First-principles data

a-InGaZnO (In:Ga:Zn = 2:1:1), O atom (bonded to 1 In, 1 Ga and 2 Zn; 2.81 Å from the defect) at interstitial H (charge -1; as H on metal; nearest metals In at 1.8 Å, Ga at 2.6 Å, Zn at 2.7 Å, Zn at 2.7 Å and In at 2.7 Å) | r2SCAN meta-GGA (remark: not checked against measurements; a learned potential made the glass; usually not the lowest form at this charge; includes a lasting rearrangement of the glass; without the cell's charged background, about 0.2 eV higher per unit of positive charge; with the core hole its sign may differ) | O 1s binding energy shift without final-state effects, relative to the O average in the defect-free film: -0.39 eV | change in the atom's initial-state O 1s binding energy on introducing the defect: -0.19 eV